formula; symmetry; system; method; remark; ΔEf relative to the most stable Cl site (Pt-rich limit set by E_f = 0 for a native defect) [eV]; ΔEf relative to the most stable Cl site (Al-rich limit set by E_f = 0 for a native defect) [eV]; relative formation energy of Cl (most stable site = 0) at chemical potentials midway between the two limits [eV]
platinum dialuminide; Fm3̄m; one added atom of chlorine, Pt-site kick-out, with the displaced Pt kept in the cell; GGA-PBEsol; not checked against measurements; 0.00; 1.15; 0.55